DFT results

Y3Cu4Si4 in Immm was studied in r²SCAN, where its magnetic moment per atom equals 0.0 μB per atom.

C15 LaOs2 in Fd-3m was studied in r²SCAN, where its magnetic moment per atom equals 0.0 μB per atom.

Within r2SCAN+U, double perovskite Nd2NiMnO6 (remark: 4f moments left out) is found to have a magnetic moment per atom of 0.5 μB per atom.

Within r²SCAN, TiPbSi in C2/c is found to have a magnetic moment per atom of 0.0 μB per atom.

Within HSEsol, MgS in F-43m is found to have a magnetic moment per atom of 0.0 μB per atom.

Ga4AlSb5 in Imm2 was studied in r2SCAN+rVV10, where its magnetic moment per atom equals 0.0 μB per atom.

Within r²SCAN, Re2N in P6_3/mmc is found to have a magnetic moment per atom of 0.0 μB per atom.

Within optB86b-vdW, Ag2HgSnTeSe3 in P1 is found to have a magnetic moment per atom of 0.0 μB per atom.